Ti₂ZrSr₃O₉ in P4/mmm
functional: MACE-MPA-0 (machine-learned potential)
remark: without LO-TO splitting
highest zone-center phonon: 801 cm-1